With HSE06 on r2SCAN geometries, we obtain for an H atom (neighbours In at 1.81 Å (which has 4 O), In at 2.06 Å (5 O); nearest O at 2.66 and 2.74 Å) at interstitial H (charge -1; as H on metal; nearest metals In at 1.8 Å, In at 2.1 Å, Zn at 2.9 Å, In at 3.4 Å and In at 3.5 Å) in InGaZnO₄ (amorphous, low density, 5.53 g/cm³) (remark: such values missed their lab check, which had only other elements; a learned potential made the glass; usually not the lowest form at this charge) a NQCC C_Q for ²H of 0.062 MHz and an EFG asymmetry parameter η of 0.24.